First-principles data

Compound & Space group & System & Method & Remark & Result \\
\hline
orthorhombic NiSi & No. 62 & - & r2SCAN+rVV10 & - & mean density of states in a window of roughly ±0.4 eV centred on E_F 0.246 states/eV per atom \\
Si2CGe & Pmm2 & - & WC & - & mean density of states in a window of roughly ±0.4 eV centred on E_F 0.125 states/eV per atom \\
ordered W₀.₂₅Mo₀.₇₅N & No. 164 & neutral v_{W} defect, supercell of 32 atoms & WC & - & mean density of states in a window of roughly ±0.4 eV centred on E_F 0.379 states/eV per atom \\
Mn₄ZnCaSe₈ & No. 216 & - & vdW-DF & not the ground state & mean density of states in a window of roughly ±0.4 eV centred on E_F 0.483 states/eV per atom; spin polarization near the Fermi level 71.68 %; largest atomic spin magnetic moment 3.793 Bohr magnetons \\